| crystal | symmetry | functional | reflectance at 450 nm [%] | reflectance at 550 nm [%] | reflectance at 633 nm [%] | reflectance at 650 nm [%] |
|---|---|---|---|---|---|---|
| Sr2AgIn6 | P-3m1 | r2SCAN meta-GGA | 60 | 63 | 67 | 67 |
| Y8BiAs3Te4 | R-3m | r2SCAN+rVV10 | 30 | 27 | 25 | 25 |
| Sc3Rh4 | R-3 | r2SCAN meta-GGA | 45 | 48 | 58 | 60 |
| Y4ZnSe2S | P2/m | r2SCAN meta-GGA | 30 | 38 | 44 | 45 |